Compound & Symmetry & System & Functional & Remark & Result \\
\hline
Sc4Mg5 & I4/mmm & indium at the magnesium position (next to 8 Mg and 4 Sc), dopant: In, 20% & MN12-SX & - & D(E) averaged from about 0.4 eV below to about 0.4 eV above EF 0.676 states/eV per atom \\
NiAs-type SnIr & P6_3/mmc & calcium at the tin position, dopant: Ca, 4.17% & r2SCAN & - & D(E) averaged from about 0.4 eV below to about 0.4 eV above EF 0.416 states/eV per atom \\
L10 CuAu & P4/mmm & mercury at the gold position, 1 out of 16 & GAM & doubtful: it relaxed to a cell whose proportions differ from the given one's by over 8% & D(E) averaged from about 0.4 eV below to about 0.4 eV above EF 0.283 states/eV per atom \\
Fe3Sc & R-3m & - & PBEsol+SOC & - & D(E) averaged from about 0.4 eV below to about 0.4 eV above EF 0.978 states/eV per atom; maximum spin magnetic moment on a single atom 2.117 μB; magnitude of the largest atomic orbital magnetic moment 0.043 μB \\
MoReS2Te2 & Cm & - & HSE06+D3(BJ) & - & D(E) averaged from about 0.4 eV below to about 0.4 eV above EF 0.157 states/eV per atom \\
InCu6O8 & Fm-3m & carbon at the oxygen position, dopant: C, 3.12% & HSE12 & doubtful: the k-mesh, or the interpolation on it, may be too coarse & D(E) averaged from about 0.4 eV below to about 0.4 eV above EF 0.246 states/eV per atom \\
Al3ScCu4Sr4N4 & I4mm & - & r2SCAN+D3(BJ)-ATM+SOC & - & D(E) averaged from about 0.4 eV below to about 0.4 eV above EF 0.255 states/eV per atom \\
Ga6AuRu5 & Immm & - & HSE06 & - & D(E) averaged from about 0.4 eV below to about 0.4 eV above EF 0.249 states/eV per atom \\
MoW7Nb2Ta2 & P3m1 & titanium at the niobium position (14-fold site), 1 out of 6 & PBEsol & doubtful & D(E) averaged from about 0.4 eV below to about 0.4 eV above EF 0.521 states/eV per atom \\
Pt2Mo3Nb3 & R32 & - & PBEsol & doubtful & D(E) averaged from about 0.4 eV below to about 0.4 eV above EF 1.116 states/eV per atom \\
AuLaN & P4/nmm & - & MS0 & - & D(E) averaged from about 0.4 eV below to about 0.4 eV above EF 0.306 states/eV per atom \\
Ga3RuSr2 & P6_3/mmc & neutral strontium-site vacancy, calculated in a cell of 36 atoms & HSE06 & - & D(E) averaged from about 0.4 eV below to about 0.4 eV above EF 0.449 states/eV per atom \\
Bi2O2Te & I4/mmm & Si substituting for Te, 1 in 5 & PBEsol & - & D(E) averaged from about 0.4 eV below to about 0.4 eV above EF 0.075 states/eV per atom \\
Mo2TiGe6 & C222 & neutral germanium-site vacancy (next to 5 Ge, 2 Mo and 3 Ti), calculated in a cell of 36 atoms & HSE06 & - & D(E) averaged from about 0.4 eV below to about 0.4 eV above EF 0.295 states/eV per atom \\
GaPt6Nb & P4/mmm & neutral platinum-site vacancy (next to 4 Ga and 8 Pt), calculated in a cell of 32 atoms & HSE06 & - & D(E) averaged from about 0.4 eV below to about 0.4 eV above EF 0.255 states/eV per atom \\
Al3Cu2PtZr3 & P31m & neutral antisite platinum on the aluminum sublattice, calculated in a cell of 27 atoms & r2SCAN & - & D(E) averaged from about 0.4 eV below to about 0.4 eV above EF 0.606 states/eV per atom \\
W2Mo8Cr & C2/m & - & r2SCAN+rVV10 & - & D(E) averaged from about 0.4 eV below to about 0.4 eV above EF 0.587 states/eV per atom \\
In2Y6NO & Fm-3m & - & vdW-DF3-opt2 & - & D(E) averaged from about 0.4 eV below to about 0.4 eV above EF 0.474 states/eV per atom \\
In2Ni6C & P4/mmm & neutral nickel-site vacancy (13-fold site), calculated in a cell of 36 atoms & LDA & - & D(E) averaged from about 0.4 eV below to about 0.4 eV above EF 0.659 states/eV per atom \\
GaAuSc & P6_3/mmc & neutral antisite gold on the gallium sublattice, calculated in a cell of 36 atoms & r2SCAN+D3(BJ)-ATM & - & D(E) averaged from about 0.4 eV below to about 0.4 eV above EF 0.462 states/eV per atom \\
Ga5HfMg2 & P-1 & - & r2SCAN+SOC & doubtful & D(E) averaged from about 0.4 eV below to about 0.4 eV above EF 0.333 states/eV per atom \\
CuNb2C MAX phase & - & - & optB86b-vdW & - & D(E) averaged from about 0.4 eV below to about 0.4 eV above EF 0.685 states/eV per atom \\
PdPt8CaSr2 & C2/m & neutral platinum-site vacancy (7-fold site), calculated in a cell of 36 atoms & vdW-DF2 & - & D(E) averaged from about 0.4 eV below to about 0.4 eV above EF 0.612 states/eV per atom \\
CaPdIn5 & P4/mmm & Mg substituting for In (11-fold site), 1 in 20 & r2SCAN+SOC & doubtful & D(E) averaged from about 0.4 eV below to about 0.4 eV above EF 0.310 states/eV per atom \\
gamma-Nb4N3 & I4/mmm & C substituting for N (site 2 of 2), 1 in 15 & PBEsol & - & D(E) averaged from about 0.4 eV below to about 0.4 eV above EF 0.416 states/eV per atom \\
Al6CuLa2Si4 & R-3m & calcium at the lanthanum position, 1 out of 8 & r2SCAN+SOC & - & D(E) averaged from about 0.4 eV below to about 0.4 eV above EF 0.249 states/eV per atom \\
Bi2CuTi4 & C2/c & - & PBEsol & - & D(E) averaged from about 0.4 eV below to about 0.4 eV above EF 1.238 states/eV per atom \\
AlY2LaC & P2/m & - & PBEsol & - & D(E) averaged from about 0.4 eV below to about 0.4 eV above EF 0.603 states/eV per atom \\
NbSr2O4 & I4/mmm & indium at the niobium position, 1 out of 5 & BEEF-vdW & - & D(E) averaged from about 0.4 eV below to about 0.4 eV above EF 0.276 states/eV per atom \\
Zn4PtPd12La6 & Im-3m & dopants far apart & TM & - & D(E) averaged from about 0.4 eV below to about 0.4 eV above EF 0.398 states/eV per atom \\
Ag4Pd2Ca & I4/mmm & neutral antisite palladium on the silver sublattice, calculated in a cell of 28 atoms & HISS & - & D(E) averaged from about 0.4 eV below to about 0.4 eV above EF 0.240 states/eV per atom \\
MgNi2In & P4/mmm & - & BEEF-vdW & - & D(E) averaged from about 0.4 eV below to about 0.4 eV above EF 0.573 states/eV per atom \\